DFT results

formula & symmetry & functional & diffusion barrier of interstitial hydrogen along the most favourable path [eV] \\
\hline
zircon-type gadolinium vanadate & - & r²SCAN (on a learned potential's structures, which DFT didn't relax again where its forces were small, with any size correction from that potential's own relaxations) & 0.378 \\
fergusonite lanthanum niobate & C2/c, no. 15 & r²SCAN+U (on a learned potential's structures, which DFT didn't relax again where its forces were small, with any size correction from that potential's own relaxations) & 0.553 \\